crystal; symmetry; system; functional; calculated minimum direct energy gap [eV]; experiment
MgO; P6_3/m; -; DFT (PBEsol); 3.286; MgO (rock-salt, Fm-3m): band gap 8.0 eV (approximate value)
W3MoSe8; P-6m2; +2.4% biaxial strain in the (0001) plane, other dimensions held; PBE0; 2.190; -
Cd8SeTe7; P-42m; -; r2SCAN meta-GGA; 1.101; -
Rb2Na2SeTe; P4mm; same cell size and shape as Cs2Na2SeTe; DFT-LDA; 1.646; -